4H-SiC (#186), W-on-Si substitution ($\mathrm{W_{Si}}$), 4H polytype, quasicubic silicon site, +2 charge state, defect density 1 × 10²⁰ cm⁻³, without phonon-electron scattering
functional: HSE06 (partly with r2SCAN force constants) + T-matrix and Boltzmann transport
remark: the same calculation in r2SCAN missed its lab check on dopants that give free carriers; the defect's scattering is probably a little low; from a small supercell, whose images affect the defect strongly
mean defect scattering rate of 2 THz phonons: 3.9 ns⁻¹
mean defect scattering rate of 3 THz phonons: 61 ns⁻¹
mean defect scattering rate of 4 THz phonons: 620 ns⁻¹
mean defect scattering rate of 6 THz phonons: 140 ns⁻¹
mean defect scattering rate of 8 THz phonons: 89 ns⁻¹
mean defect scattering rate of 12 THz phonons: 93 ns⁻¹

C (#227), substitutional F ($\mathrm{F_{C}}$), defect charge +1, concentration 1e20 cm⁻³, carrier-phonon scattering not included
functional: PBEsol (partly with r2SCAN force constants) + T-matrix and Boltzmann transport
remark: the same calculation in r2SCAN missed its lab check on dopants that give free carriers; from a small supercell, whose images affect the defect strongly
mean defect scattering rate of 4 THz phonons: 0.73 ns⁻¹
mean defect scattering rate of 6 THz phonons: 54 ns⁻¹
mean defect scattering rate of 8 THz phonons: 100 ns⁻¹
mean defect scattering rate of 12 THz phonons: 42 ns⁻¹
mean defect scattering rate of 16 THz phonons: 110 ns⁻¹
mean defect scattering rate of 24 THz phonons: 93 ns⁻¹

diamond cubic Si (Fd-3m), interstitial Zn, charge +1, 1 unpaired electron, no free-carrier scattering, 1e20 defects/cm³
functional: HSE06 (partly with r2SCAN force constants) + T-matrix and Boltzmann transport
remark: the same calculation in r2SCAN missed its lab check on dopants that give free carriers; leaves out scattering by the defect's spin or reorientation
mean defect scattering rate of 1 THz phonons: 0.21 ns⁻¹
mean defect scattering rate of 1.5 THz phonons: 1.7 ns⁻¹
mean defect scattering rate of 2 THz phonons: 14 ns⁻¹
mean defect scattering rate of 3 THz phonons: 210 ns⁻¹
mean defect scattering rate of 4 THz phonons: 94 ns⁻¹
mean defect scattering rate of 6 THz phonons: 120 ns⁻¹

zincblende GaAs, arsenic monovacancy (V_As), defect charge +1, concentration 1e20 cm⁻³, carrier-phonon scattering not included
functional: PBEsol (partly with r2SCAN force constants) + T-matrix and Boltzmann transport
remark: the same calculation in r2SCAN missed its lab check on dopants that give free carriers; the defect's scattering is probably a little low; a lower structure may have been missed; this charge state may not be the stable one
mean defect scattering rate of 0.5 THz phonons: 0.28 ns⁻¹
mean defect scattering rate of 1 THz phonons: 9.5 ns⁻¹
mean defect scattering rate of 1.5 THz phonons: 140 ns⁻¹
mean defect scattering rate of 2 THz phonons: 69 ns⁻¹
mean defect scattering rate of 3 THz phonons: 84 ns⁻¹
mean defect scattering rate of 4 THz phonons: 74 ns⁻¹

ZnInGaO$_4$ (#160), Ta-on-Zn substitution ($\mathrm{Ta_{Zn}}$), ordered cell, defect charge +3, defect density 1e20 cm⁻³, scattering by free carriers not included
functional: r2SCAN + T-matrix and Boltzmann transport
remark: this method missed its lab check on dopants that give free carriers; the defect's scattering is probably a little low; the real, disordered material conducts heat much less well
mean defect scattering rate of 0.5 THz phonons: 0.11 ns⁻¹
mean defect scattering rate of 1 THz phonons: 2.2 ns⁻¹
mean defect scattering rate of 1.5 THz phonons: 19 ns⁻¹
mean defect scattering rate of 2 THz phonons: 210 ns⁻¹
mean defect scattering rate of 3 THz phonons: 93 ns⁻¹
mean defect scattering rate of 4 THz phonons: 100 ns⁻¹

cubic BAs, F-on-As substitution ($\mathrm{F_{As}}$), q = +1, S = 1/2, F relaxed off-site, no electron-phonon scattering, defect density 1e20 cm⁻³
functional: PBEsol (partly with r2SCAN force constants) + T-matrix and Boltzmann transport
remark: the same calculation in r2SCAN missed its lab check on dopants that give free carriers; leaves out scattering by the defect's spin or reorientation; from a small supercell, whose images affect the defect strongly
mean defect scattering rate of 1.5 THz phonons: 2.3 ns⁻¹
mean defect scattering rate of 2 THz phonons: 8.9 ns⁻¹
mean defect scattering rate of 3 THz phonons: 110 ns⁻¹
mean defect scattering rate of 4 THz phonons: 140 ns⁻¹
mean defect scattering rate of 6 THz phonons: 100 ns⁻¹
mean defect scattering rate of 8 THz phonons: 91 ns⁻¹

zincblende InP, Mg interstitial defect ($\mathrm{Mg_{i}}$), defect charge +2, concentration 1e20 cm⁻³, carrier-phonon scattering not included
functional: r2SCAN + T-matrix and Boltzmann transport
remark: this method missed its lab check on dopants that give free carriers; the defect's scattering is probably a little low
mean defect scattering rate of 0.5 THz phonons: 0.017 ns⁻¹
mean defect scattering rate of 1 THz phonons: 0.61 ns⁻¹
mean defect scattering rate of 1.5 THz phonons: 12 ns⁻¹
mean defect scattering rate of 2 THz phonons: 59 ns⁻¹
mean defect scattering rate of 3 THz phonons: 81 ns⁻¹

wurtzite ZnO (#186), Al-on-Zn substitution ($\mathrm{Al_{Zn}}$), defect charge +1, concentration 1e20 cm⁻³, carrier-phonon scattering not included
functional: PBEsol (partly with r2SCAN force constants) + T-matrix and Boltzmann transport
remark: the same calculation in r2SCAN missed its lab check on dopants that give free carriers; the defect's scattering is probably a little low
mean defect scattering rate of 1.5 THz phonons: 1.2 ns⁻¹
mean defect scattering rate of 2 THz phonons: 3.4 ns⁻¹
mean defect scattering rate of 3 THz phonons: 22 ns⁻¹
mean defect scattering rate of 4 THz phonons: 41 ns⁻¹

BN (F-43m), interstitial O, neutral, 1e20 defects/cm³
functional: PBEsol (partly with r2SCAN force constants) + T-matrix and Boltzmann transport
remark: the same calculation in r2SCAN missed its lab check; from a small supercell, whose images affect the defect strongly
mean defect scattering rate of 3 THz phonons: 0.42 ns⁻¹
mean defect scattering rate of 4 THz phonons: 1.9 ns⁻¹
mean defect scattering rate of 6 THz phonons: 85 ns⁻¹
mean defect scattering rate of 8 THz phonons: 54 ns⁻¹
mean defect scattering rate of 12 THz phonons: 87 ns⁻¹
mean defect scattering rate of 16 THz phonons: 95 ns⁻¹

zincblende GaP (#216), O-on-P substitution ($\mathrm{O_{P}}$), defect charge +1, concentration 1e20 cm⁻³, carrier-phonon scattering not included
functional: r2SCAN + T-matrix and Boltzmann transport
remark: this method missed its lab check on dopants that give free carriers; the defect's scattering is probably a little low
mean defect scattering rate of 0.5 THz phonons: 0.053 ns⁻¹
mean defect scattering rate of 1 THz phonons: 1.4 ns⁻¹
mean defect scattering rate of 1.5 THz phonons: 26 ns⁻¹
mean defect scattering rate of 2 THz phonons: 77 ns⁻¹
mean defect scattering rate of 3 THz phonons: 37 ns⁻¹

AlSb (F-43m), Sn on Sb's site, charge -1, no free-carrier scattering, 1e20 defects/cm³
functional: HSE06 (partly with r2SCAN force constants) + T-matrix and Boltzmann transport
remark: the same calculation in r2SCAN missed its lab check on dopants that give free carriers; the defect's scattering is probably a little low; the change in the bonds probably reaches beyond the atoms calculated
mean defect scattering rate of 0.5 THz phonons: 0.0044 ns⁻¹
mean defect scattering rate of 1 THz phonons: 0.083 ns⁻¹
mean defect scattering rate of 1.5 THz phonons: 1.1 ns⁻¹
mean defect scattering rate of 2 THz phonons: 12 ns⁻¹
mean defect scattering rate of 3 THz phonons: 14 ns⁻¹

wurtzite GaN, Se-on-N substitution ($\mathrm{Se_{N}}$), defect charge +1, concentration 1e20 cm⁻³, carrier-phonon scattering not included
functional: PBEsol (partly with r2SCAN force constants) + T-matrix and Boltzmann transport
remark: the same calculation in r2SCAN missed its lab check on dopants that give free carriers; the defect's scattering is probably a little low
mean defect scattering rate of 1 THz phonons: 0.086 ns⁻¹
mean defect scattering rate of 1.5 THz phonons: 0.59 ns⁻¹
mean defect scattering rate of 2 THz phonons: 3.1 ns⁻¹
mean defect scattering rate of 3 THz phonons: 130 ns⁻¹
mean defect scattering rate of 4 THz phonons: 63 ns⁻¹
mean defect scattering rate of 6 THz phonons: 53 ns⁻¹